Task: estimate the r2SCAN+rVV10 result for Cs3Rb2CuSb2 (space group R-3m).
Answer: formation enthalpy -0.5 eV/atom

Q: What does r2SCAN+rVV10 give for BaHPO4·H2O (space group P1)?
A: The formation enthalpy is -2.1 eV/atom.

Q: What does r2SCAN+U give for aluminium orthovanadate (space group C222_1)?
A: The formation enthalpy is -2.7 eV/atom.

Task: estimate the r2SCANh result for K4CdO2F2 (space group I4/mmm).
Answer: formation enthalpy -2.0 eV/atom

Task: estimate the r2SCAN+rVV10 result for MgBeI4 (space group I-42m).
Answer: formation enthalpy -0.9 eV/atom

Q: What does DFT (r2SCAN) give for BaSrZrO4 (space group I4mm)?
A: The formation enthalpy is -3.4 eV/atom.

Q: What does vdW-DF3-opt2 give for PdPtTe3 (space group R-3m)?
A: The formation enthalpy is -0.4 eV/atom.

Q: What does r2SCAN+rVV10 give for double perovskite Cs2BiInBr6?
A: The formation enthalpy is -1.3 eV/atom.

Task: estimate the DFT (r2SCAN) result for CsPbBi (space group Pc).
Answer: formation enthalpy -0.4 eV/atom

Q: What does DFT (r2SCAN) give for K4Ca4Mo2S9 (space group P-1)?
A: The formation enthalpy is -1.6 eV/atom.

Task: estimate the DFT-PBE result for BeSiN2 (space group P3m1).
Answer: formation enthalpy -0.9 eV/atom

Q: What does HSEsol give for Cs2P2S6 (space group Immm)?
A: The formation enthalpy is -0.8 eV/atom.

Task: estimate the r2SCAN+rVV10 result for NaIrO3 (space group Cmcm).
Answer: formation enthalpy -1.2 eV/atom

Q: What does HSEsol give for SrMg2As2 (space group I4/mmm)?
A: The formation enthalpy is -1.0 eV/atom.

Task: estimate the DFT (r2SCAN) result for ScCoGa (space group Pnma).
Answer: formation enthalpy -0.5 eV/atom

Task: estimate the r2SCAN+rVV10 result for LuHfTe (space group I4/mmm).
Answer: formation enthalpy -0.7 eV/atom